Calculated properties

rhombohedral PbSnTe2 [R-3m]; HSE06; calculated min. direct gap: 0.67 eV; calculated E_g^SOC: 0.08 eV
monoclinic Hf3Te4 [C2/m]; r2SCAN; volume per atom: 26.7 Å3/atom
Y3N2 [R-3m], (0001) surface; r2SCAN+D4; WF: 3.54 eV
spinel Y2CdSe4; a search for surface states (r2SCAN+rVV10) (remark: may differ on a face or cut of like energy); calculated energy depth to which empty surface states extend into the bandgap: 0.00 eV; calculated band gap narrowing due to occupied surface states: 0.30 eV; calculated portion of the bandgap spanned by surface states: 0.30 eV
tetragonal dinickel boride (Ni2B) [I4/mcm], (111) slab, without spin polarization; PBEsol; surface energy per unit area: 2.76 J m⁻²
D03 TaW3; r2SCAN; elongation ratio of the Wulff shape: 1; Wulff shape flatness: 1; area fraction of the dominant facet family in the Wulff shape: 59 %; mean surface energy of the equilibrium morphology: 3.53 J m⁻²; energy of formation for a particle 5 nanometres in size: 0.358 eV/atom; Wulff shape sphericity Ψ: 0.96
tetragonal YPd5P [P4/mmm], (111) slab; r2SCAN; WF: 4.35 eV
rhombohedral Zn15BeTi16O48 [R3]; r2SCANh; calculated E_g: 4.16 eV
monoclinic Pb2CdO2Br2 [C2/m], (001) slab; r2SCAN (remark: on (001), N next to Pb, H to O); r2SCAN NH3* dissociation barrier: 1.66 eV; E_a(NH3(g) dissociative adsorption, r2SCAN): 1.38 eV; r2SCAN dissociative adsorption energy of NH3 (adjacent fragments): 1.37 eV; transition-state energy E_TS for dissociative adsorption of NH3 (r²SCAN): 1.384 eV
PbMg7Zn56O64 [Cm]; r2SCAN; formation energy per atom: -1.76 eV/atom
hexagonal DyCuIn [P-62m]; r2SCAN; mean E_vac for a set of vacancies: 1.35 eV
monoclinic Ti2VO5 [C2/c]; r2SCAN; formation energy per atom: -3.11 eV/atom
rhombohedral barium magnesium carbonate (BaMg(CO3)2) [R-3c]; HSE06; net magnetization: 0.00 μB per atom
orthorhombic Ca4Ni4Ge3 [Cmcm]; r2SCAN; formation energy per atom: -0.53 eV/atom
orthorhombic barium metatantalate (BaTa2O6) [Pbam], (010) slab; r2SCAN; r2SCAN molecular adsorption energy of H2: -0.08 eV
rhombohedral VCo2Ni [R-3m]; r2SCAN; largest atom-resolved magnetic moment: 1.13 Bohr magnetons; net magnetization: 0.30 T; spin polarization ratio at the Fermi energy (absolute value): 37 %